At the r2SCAN+rVV10 level, PbAs2O6 (space group P-31m) shows a compression modulus of 136 GPa.
At the r2SCAN+rVV10 level, sulvanite-type TaCu3S4 shows a compression modulus of 46 GPa.
According to GFN1-xTB (tight binding), SnSi2Ge3 (space group Cc) has a compression modulus of 75 GPa.
According to LDA, fluorite-type CoSi2 (space group Fm-3m) has a compression modulus of 202 GPa. Measurements on CoSi2 (Fm-3m) find a bulk modulus of 158 GPa (298 K, 660 A film on Si(100), from fitted C11 and C12, Brillouin scattering).